Calculated properties

## near-interface In_Hf in an a-HfO₂/a-In₃GaZn₂O₈ stack, 2.1 Å from interface 2 in a-HfO₂, coordinated by 7 O
HISS results
remark: one site in one model; a metastable level in HSE06; the same calculation in HSE06 missed its lab check
defect level (0/-1) above E_V of a-In₃GaZn₂O₈: 1.06 eV

## O_i near the a-Al₂O₃/a-In₃GaZn₂O₈ interface, a-Al₂O₃, 2.9 Å from interface 2, neighbours 2 Al + 1 In at q = +2, 2 Al + 1 Zn at q = -2
TASK results
remark: one site in one model; one charge is only metastable; the glass itself may hold the carrier; the defect moves or rebonds away from this site; the same calculation in HSE06 missed its lab check
defect level (+1/0) above E_V of a-In₃GaZn₂O₈: -0.05 eV